Compound; Space group; System; Theory; Remark; Isotropic ⁹¹Zr hyperfine coupling a [MHz]
monoclinic ZrO2; #14; nitrogen-for-oxygen substitution paired with a nitrogen-for-oxygen substitution, charge -1, spin 1/2, on the O site with 4 Zr at a mean 2.21 Å and the O site with 4 Zr at a mean 2.21 Å, about Ci symmetry, nucleus: Zr with 5 O at 2.07 to 2.30 Å and 2 N at 2.12 to 2.26 Å, 2.12 Å from the atom with the most spin, mean of 2 alike; PBEsol on HSE06 geometries; "this charge is never the stable one; the isotropic part is numerically unsure by about 3 MHz; the isotropic part lacks core polarization"; 8.02